- Pt₂Ta₄C [#227]: r2SCAN meta-GGA CIELAB lightness L* 78, redness (a*) -3, CIELAB b* 8, chroma C* 8
- C16H12FeO2Se [P-1]: r2SCAN+rVV10 number of electrons in occupied 2p states per O atom 4.4, occupied O 2p band center relative to the valence band maximum -7.19 eV, number of electrons in occupied 4p states per Se atom 4.1, occupied Se 4p band center relative to the valence band maximum -2.93 eV
- KGeAs [#186]: r2SCAN+rVV10 number of electrons in occupied 4s states per As atom 1.6, occupied As 4s band center relative to the valence band maximum -10.86 eV, number of electrons in occupied 4p states per As atom 3.7, occupied As 4p band center relative to the valence band maximum -3.06 eV
- PuNaO₂ [#15]: r2SCAN meta-GGA mean atomic volume 14.9 Å³/atom